FePt, (110)-oriented slab, slab thickness of about 8 Å / r2SCAN / electronic DOS in a window of about ±0.2 eV centered on the Fermi energy 0.872 states/eV per atom / spin polarization P close to the Fermi level -59.60 % / maximum atom-resolved spin moment 3.323 Bohr magnetons
Cu, neutral $\mathrm{C_{i}}$, cell size N$_{atoms}$ = 27 / PBEsol / maximum host-atom displacement 0.102 Å
PdAuCuSn2 (space group P3m1), (11-20) surface, 8.9 Å film / r2SCAN / work function 4.6 eV
CaAl2Si2, (11-20) film, about 8 Å thick / PBE / E$_{vac}$ − E$_{VBM}$ 3.9 eV
RuPt (space group P-6m2), (11-20) surface, 6.8 Å film / LDA (remark: doubtful: it includes the strain energy of another functional's geometry) / γ$_{surf}$ 2.9 J/m2
P$_{6}$PbSn$_{2}$Zn$_{3}$ (space group #115), $\mathrm{Se_{P}}$ (site 2 of 3), 1 out of 12 / PBE+D3(BJ) / calculated gap between the highest occupied and lowest unoccupied levels 0.000 eV
S$_{2}$Ta (space group #166), 2D form, 1L nanosheet / PBE+D3(BJ) / electronic DOS in a window of about ±0.2 eV centered on the Fermi energy 0.494 states/eV per atom
ordered In$_{0.5}$Ga$_{0.5}$S (space group #160), 2D form, number of layers: 3 / revPBE+D3(BJ) / calculated minimum direct band gap 1.195 eV
Ge$_{2}$MgO$_{6}$Zn (space group #8) / SCAN (remark: doubtful: it includes the strain energy of another functional's geometry) / alloy formation enthalpy from the Cm parent compounds MgGeO$_{3}$ and ZnGeO$_{3}$ 9.541 meV per atom
BeMgO$_{2}$ (11$\bar{2}$0) (space group #156), film 6.1 angstroms in thickness / HSE06@PBE / calculated energy band gap 5.1 eV
TiP-type AsZr, neutral $\mathrm{H_{i}}$, Zr-rich environment, 32 atoms per supercell / LDA (remark: doubtful: it includes the strain energy of another functional's geometry) / formation enthalpy 0.3 eV
InMg$_{4}$Sb (space group #166), neutral $\mathrm{Sb_{In}}$, 24-atom cell, μ$_{i}$ = μ$_{i}$(pure element) / PET-OMat-S (machine-learned potential) / formation enthalpy -0.4 eV
CdHgMgS$_{3}$ (space group #156), neutral $\mathrm{v_{S}}$ (next to 1 Cd and 3 Mg), cell size N$_{atoms}$ = 24 / PBEsol / avg. 1NN radial relaxation around the defect (+ outward, − inward) -0.190 Å / maximum host-atom displacement 0.782 Å
CdPTe3 (space group R-3), sheet, 1 layer / PW91 / electron affinity (EA) 4.4 eV
ordered Hg$_{0.5}$Zn$_{0.5}$S (11$\bar{2}$0) (space group #156), film 3.9 angstroms in thickness / PBEsol / E$_{vac}$ − E$_{VBM}$ 6.1 eV
Li$_{2}$Mg (space group #63), $\mathrm{Sn_{Mg}}$, 1 out of 12 / PBE+D3(BJ) (remark: doubtful: it includes the strain energy of another functional's geometry) / substitution energy E$_{sub}$ -1.7 eV
orthorhombic BaCl2 (space group Pnma) / HSE06@PBE / calculated energy band gap 6.3 eV
hexagonal La$_{2}$O$_{3}$ (0001) (space group #164), film 6.0 angstroms in thickness / PBEsol / γ$_{surf}$ 0.8 J/m2
tetragonal F$_{2}$Sn (001), film 6.2 angstroms in thickness / HSE06 (remark: doubtful: the step to a band edge, which was taken from another method's bands, may not hold here) / electron affinity (EA) 2.5 eV
BaHfO$_{6}$SnZr (space group #42) / PBEsol / average distance d$_{avg}$ from Hf to the 6 nearest atoms 2.081 Å
wolframite-type O$_{4}$ScTa (001) (space group #13), film 5.2 angstroms in thickness / PBE / E$_{vac}$ − E$_{VBM}$ 6.8 eV
ordered AlP$_{0.5}$As$_{0.5}$ (space group #8), $\mathrm{Cd_{Al}}$ (site 5 of 6), doped with 5.56% cadmium / PBEsol / calculated largest gap near E$_{F}$ 1.130 eV / calculated gap between the highest occupied and lowest unoccupied levels 0.000 eV
Br$_{2}$NbSSe (space group #8) / GW (G0W0 from PBEsol) / calculated energy band gap 1.8 eV
Al$_{2}$O$_{3}$ (space group #160), $\mathrm{Cd_{Al}}$ (5-fold site), 1 out of 14 / mBJ / total magnetic moment per cell 1 Bohr magnetons / maximum atom-resolved spin moment 0.408 Bohr magnetons